First-principles data

| Formula | Space group | Theory | Computed band gap by G0W0 [eV] |
|---|---|---|---|
| Ga₂AlS₄ | No. 166 | G0W0@r2SCAN | 3.06 |
| Zn₄Te₃Se | No. 215 | G0W0@r2SCAN | 2.38 |